crystal & symmetry & system & functional & near-EF spin polarization [%] & maximum spin magnetic moment on a single atom [Bohr magnetons] & strain energy per atom [meV atom⁻¹] & direction-averaged in-plane stress σip (positive for tension) [GPa] \\
\hline
Cu2CdSnO4 & P-3m1 & -0.75% biaxial strain in the (0001) plane & DFT-PBEsol & -34.29 & 0.175 & 0.763 & -0.909 \\